First-principles data

Re + Os system (two neutral atoms in free space), lowest electronic state found, the interaction energy over the bare nuclei's repulsion; scalar-relativistic r2SCAN (remark: not checked against measurements); screening function χ at an internuclear separation of 1 Å 0.00346